DFT results

Calculations on Te2ICl (R3m, no. 160) with vdW-DF-cx yield an average volume per atom of 32 Å³ per atom.

Experimentally, LaNi5H6 (phase not stated) has a density of 6.43 g/cm³. With r2SCAN meta-GGA, we obtain for LaNi5H6 (P3m1, no. 156) a density of 7.04 g/cm³, a signed distance to the hull of all other phases (positive above) of 110 meV/atom, a cohesive energy Ec of 3.67 eV/atom and a density of states at the Fermi energy of 0.37 per eV per atom.